Computed values

SevenNet-l3i5 (machine-learned potential) run on TlBiOSe in P4/mmm, #123 finished: C44 = 12.87 GPa, VRH Poisson's ratio = 0.371
HSE03 run on Bi2GaSbTe6, freestanding sheet finished: electron affinity = 4.7 eV
DFT-PBE run on Cs4ZnCl6 in Im-3m, #229 finished: conduction-band effective mass = 0.52 m_0
rSCAN run on Y2CoAl8 in P4/mmm, at 10 GPa finished: volume per atom = 16 Å³ per atom
LAK run on SiSn in F-43m finished: bulk elastic modulus = 61 GPa
DFT-PBE run on 2H-GaP, -1.2% uniaxial strain along [11-20] finished: lowest optical-branch frequency at the BZ center (negative for an imaginary mode) = 76.53 cm-1
DFT (r2SCAN) run on NiHf2 in Fm-3m, #225 finished: DOS within ~0.2 eV of EF = 1.443 states/eV per atom, mean Fermi speed = 2.486 10⁵ m/s
hybrid DFT (HSE06) run on Cd2Hg2SeTe3 in Cm, #8 finished: computed minimum direct energy gap = 0.248 eV